Calculated properties

At the r2SCAN+SOC level, a two-dimensional (2D) nanosheet of P1 Sc2 Te2 in R-3m (1 layer) shows a calculated band gap of 0.00 eV. At the HISS+SOC level, Br3 Pb1 Tl1 in Cmcm shows a calculated band gap of 2.95 eV.